First-principles data

Q: What does r²SCAN give for aluminum at the symmetric [1-10] tilt boundary Σ3 (112) of fcc copper (1.6 solute atoms per nm²) (remark: this method missed its lab check)?
A: The minimum segregation energy over all sites, relative to the most stable bulk Cu site (negative if bound) is -0.09 eV.